formula	method	Hirshfeld charge on the less positive Si at the reaction site in the product [e]	Hirshfeld charge on the more positive Si at the reaction site in the product [e]
the gas-phase insertion SiH(CH3)3 + SiCl2 → CH3Si(CH3)2SiHCl2	ωB97X-D3(BJ)	0.24	0.29